First-principles data

thermal-mode ALD of MoSi₂, step 1 MoOCl₄, step 2 SiH₃N(CH₃)₂, on the Si-terminated tetragonal MoSi₂(112) growth surface, doses: 10 Pa for 2 s then 100 Pa for 10 s, with 5 s purges
functional: a mean-field microkinetic model on RPBE//rev-vdW-DF2 (worse than guessing on published processes)
remark: this model missed its lab check; some by-products' volatility is assumed; saturation is unsure, as dense layers rebuild the surface; no growth of MoSi2, with solid SiO2 favoured; that may be false, as this functional puts deposition too far uphill
net Mo loading per cycle at T = 100 °C: -0.0096 atoms/nm²
net Si loading per cycle at T = 100 °C: -0.019 atoms/nm²

two-atom system of uncharged Be and Mn in free space, lowest-energy electronic solution found, head-on encounter, energy as ECM
functional: scalar-relativistic ωB97M-V
remark: not checked against measurements
minimum internuclear distance at a collision energy of 1 eV: 2.041 Å
minimum internuclear distance at a collision energy of 3 eV: 1.554 Å
minimum internuclear distance at a collision energy of 10 eV: 1.150 Å
minimum internuclear distance at a collision energy of 30 eV: 0.895 Å
minimum internuclear distance at a collision energy of 100 eV: 0.664 Å
minimum internuclear distance at a collision energy of 300 eV: 0.4627 Å

polar orthorhombic (Pca21) HfO₂, -1% biaxially strained (101) film, homogeneous polarization reversal, O ions traversing the metal planes, Pbcm path
functional: GGA-PBEsol
remark: the same calculation in r2SCAN+rVV10 missed its lab check; real films switch at far lower fields
intrinsic Ec from the steepest slope of the path (forward): 17.3 MV/cm
intrinsic coercive field from max. dE/dP along the path, backward switching: 17.3 MV/cm

Mo-terminated A15 Mo3Al(110) with a flat, clean surface, cut with its top layer 0.87 Å above the next (Mo) layer, termination variant 1, primitive surface cell
functional: LAK + Boltzmann transport
remark: the same calculation in r2SCAN missed its lab check on pure metals
diffuse scattering fraction 1 - p (0 for specular scattering): 0.225
one surface's contribution to (ρ − ρ0)d in a thick film, averaged over all current directions: 5.03 μΩ cm nm
thickness-normalized surface resistivity contribution, Δρ·t per surface, thick film, [001] current direction: 4.30 μΩ cm nm
thickness-normalized surface resistivity contribution, Δρ·t per surface, thick film, [11̄0] current direction: 5.77 μΩ cm nm
pre-relaxation diffuseness 1 - p of electron scattering (0 if perfectly specular): 0.216
Δρ·d per surface, thick-film limit, p = 0: 22.39 μΩ cm nm